Simulation summary

Within PBEsol on HSE06 geometries, a V(In)-Mo(In) pair in bixbyite indium oxide (Ia-3, no. 206) (charge +1, spin 1/2, on the In site with 6 O at a mean 2.18 Å and the In site with 6 O at a mean 2.19 Å, about C1 symmetry, nucleus: In with 6 O at 2.11 to 2.22 Å, 2.16 Å from the atom with the most spin) (remark: this charge is never the stable one) is found to have a quadrupolar coupling constant CQ of ¹¹⁵In of -101 MHz and a Voronoi spin population of the atom of -0.005 electrons.